When the band of the Si-O stretch of OH bonded to Si (mixed with the bend of OH bonded to Si; motion of the slab's own bonds; the lower in wavenumber of 2 such; one mode per cell) at the reacting site before the step O-Hf(C5H5)2Cl* + H2O → O-Hf(C5H5)2(OH)* + HCl (earlier: HfCp2Cl2 binds at O-H and loses Cl as HCl) on α-cristobalite SiO2(101) slab bearing 4.9 single silanols (≡Si-OH) per square nanometer of surface (cell area 1.6 nm²) is calculated with rev-vdW-DF2 (remark: not checked against measurements), the surface-normal component of the infrared intensity per cell is 27 km/mol.

We ran PBEsol on the band of the antisymmetric deformation of GeH3 bonded to Ge (2 modes per cell) at the reacting site after the step GeH4(g) → GeH3* + H* (at two bonded surface atoms (bare Ge and bare Ge)) on otherwise H-passivated (110) surface of Si (cell area 1.3 nm²) (remark: not checked against measurements; the product may have lower forms) and found that its surface-normal component of the infrared intensity per cell is 2.4 km/mol.

When the band of the symmetric Mo-O stretch of O bonded to C and two Mo (2 modes per cell) at the reacting site after the step Ru(dmbd)(CO)3 → Ru(dmbd)(CO)2* + CO* (dmbd = 2,3-dimethylbutadiene) on bare (110)-oriented Mo (cell area 1.1 nm²) is calculated with rev-vdW-DF2 (remark: not checked against measurements; the product may have lower forms), the surface-normal component of the infrared intensity per cell is 0.1 km/mol.

We ran HSE06-D3(BJ) on the band of the antisymmetric Al-O stretch of O bonded to three Al and Mo (mixed with the Al-F stretch of F bonded to Al and Mo; the lower in wavenumber of 2 such; one mode per cell) at the reacting site after the step MoF6 → MoF5* + F* on clean α-Al2O3(0001) surface (cell area 1.4 nm²) (remark: not checked against measurements; the product may have lower forms; less sure, as it couples to atoms that were held) and found that its surface-normal component of the infrared intensity per cell is 4.0 km/mol.

We ran PBEsol on the band of the antisymmetric N-H stretch of hydrogen-bonded NH2 bonded to Si (one mode per cell) at the reacting site after the step N-H* + Si(nPr)(OMe)3 → N-Si(nPr)(OMe)2* + MeOH on β-Si3N4(0001) with NH2 and NH coverages of 6.0 and 6.0 nm⁻² (cell area 1.5 nm²) (remark: not checked against measurements; the product may have lower forms; rough, from few k-points) and found that its in-plane IR intensity per cell (x + y) is 250 km/mol.

We ran r²SCAN+rVV10 on the band of the bend of OH bonded to In and Zn (the lower in wavenumber of 2 such; one mode per cell) at the reacting site after the step O-H* + O-AlMe2* → (O)2AlMe* + CH4 (earlier: AlMe3 monomer binds at O-H and loses Me as CH4) on InGaZnO4 (amorphous, surface OH: 6.9 nm⁻²) (cell area 1.2 nm²) (remark: not checked against measurements; one small patch, and a learned potential made the glass; noisy force constants; the product may have lower forms; less sure, as it couples to atoms that were held) and found that its surface-normal component of the infrared intensity per cell is 8.4 km/mol.

When the band of the bend of OH bonded to three Ru (mixed with the antisymmetric Ru-O stretch of OH bonded to three Ru; 2 modes per cell) at the reacting site after the step H2O → OH* + H* (H2O dissociates at a bond to H) on bare Ru(0001) (1.0 nm² cell) is calculated with rev-vdW-DF2 (remark: not checked against measurements; the product may have lower forms), the surface-normal component of the infrared intensity per cell is 0.0 km/mol.